- a-InGaZnO4 (cooling rate 270 K/ps), In atom (with a share of the trapped electrons; neighbours O at 2.02, 2.09 and 2.29 Å; nearest metal Zn at 2.68 Å; 1.43 Å from the defect) at an O vacancy (charge 0; the missing O was bonded to 1 In and 3 Zn; nearest metals In at 1.4 Å, Zn at 1.7 Å, Zn at 2.1 Å, Zn at 2.4 Å and Ga at 3.7 Å): HSE06 on r2SCAN geometries (remark: such values missed their lab check, which had only other elements; a learned potential made the glass) QCC C_Q for In-115 -374 MHz, quadrupolar asymmetry parameter η_Q 0.56